{"formula": "interstitial H near the interface of amorphous HfO2 on monolayer WSe2", "case": "5.6 Å into the amorphous HfO2 from interface 2, bonded to 1 O at charge +1, bonded to 3 Hf at charge -1", "xc": "HISS", "remark": "one site in one model; the same calculation in HSE06 missed its lab check", "transition level above valence band of monolayer WSe2 (+1/-1) [eV]": 1.76}
{"formula": "Se vacancy with added 2 F near the interface of amorphous Al2O3 on monolayer WSe2", "case": "1.6 Å from interface 1 in monolayer WSe₂", "xc": "r2SCAN+rVV10", "remark": "one site in one model; a metastable level in HSE06; the passivant doesn't stay bonded at the defect; the same calculation in HSE06 missed its lab check", "transition level above valence band of monolayer WSe2 (-2/-3) [eV]": 1.39}